First-principles data

carbon (Fd3̄m), W_C defect, charge -1, spin 1/2, about D2d symmetry, nucleus: C with 4 C at 1.50 to 1.56 Å, 2.6 Å from the atom with the most spin, mean of 8 alike / PBEsol on HSE06 geometries / ¹³C isotropic hyperfine parameter a_iso 12.9 MHz / ¹³C anisotropic hyperfine parameter b (A∥ = a + 2b) 1.23 MHz / ∫(ρ↑ − ρ↓) dV over the atom's Voronoi cell 0.010 electrons
3C-carborundum, C_Si-Hᵢ complex, 3C polytype, charge 0, spin 1/2, about C3v symmetry, nucleus: C with 1 C at 1.57 Å and 3 Si at 1.90 to 1.95 Å, 1.57 Å from the atom with the most spin, mean of 3 alike / hybrid DFT (HSE06) / ¹³C isotropic hyperfine parameter a_iso -13.6 MHz / ¹³C anisotropic hyperfine parameter b (A∥ = a + 2b) 1.70 MHz / ∫(ρ↑ − ρ↓) dV over the atom's Voronoi cell 0.014 electrons / s-projected spin magnetization within the atom's PAW sphere -0.002 electrons / site-projected net spin of p character (PAW sphere) -0.006 electrons